ordered Sb2S1.5Te1.5 [C2/m, monoclinic] by PET-OMAD-S (machine-learned potential) -> formation energy -0.16 eV atom⁻¹
Sr2NbTiO6 (strontium niobium titanium oxide) [P4/mmm, tetragonal] by r2SCAN+rVV10 (remark: doubtful: it includes the strain energy of another functional's geometry) -> formation energy -3.40 eV atom⁻¹
ordered Cd0.2Zn0.8S [R3m, rhombohedral] by PET-MAD-S 1.6 (machine-learned potential) -> formation energy -0.97 eV atom⁻¹
anti-ThCr2Si2-type La2BiO2 by SevenNet-l3i5 (machine-learned potential) -> formation energy -2.70 eV atom⁻¹
CdInAlO4 (cadmium indium aluminum oxide) [R3m, rhombohedral] by DFT-PBE -> formation energy -1.87 eV atom⁻¹
bixbyite Ga2O3 by WC (remark: doubtful: it includes the strain energy of another functional's geometry) -> formation energy -1.90 eV atom⁻¹ [experimental value: Ga2O3 (C2/m): formation enthalpy -1080 kJ/mol (298 K)]
NaBiS2 (sodium bismuth sulfide) [R-3m, rhombohedral] by LAK (remark: doubtful: it includes the strain energy of another functional's geometry) -> formation energy -0.87 eV atom⁻¹
ordered W0.75Mo0.25Te1.75Se0.25 [Pm, monoclinic] by PET-OMAD-S (machine-learned potential) (remark: doubtful: it includes the strain energy of another functional's geometry) -> formation energy -0.15 eV atom⁻¹
1T-TaSe2, nanosheet, 1 layer by PET-OMat-S (machine-learned potential) (remark: doubtful: it includes the strain energy of another functional's geometry) -> formation energy -0.79 eV atom⁻¹
CoPdNi [P-3m1] by DFT-PBEsol -> formation energy 0.10 eV atom⁻¹
Ga2Te3 (gallium telluride) [Cc, monoclinic] by PET-OMAD-S (machine-learned potential) -> formation energy -0.27 eV atom⁻¹ [experimental value: Ga2Te3 (α, F-43m): formation enthalpy -239 kJ/mol]
Ti2NP [R-3m, rhombohedral] by DFT (LDA) (remark: doubtful: it includes the strain energy of another functional's geometry) -> formation energy -1.63 eV atom⁻¹